- TaHf2S4Se2 (C2/m), 2D sheet, 2 layers: HSE06+D3(BJ) DOS within ~0.2 eV of EF 0.262 states/eV per atom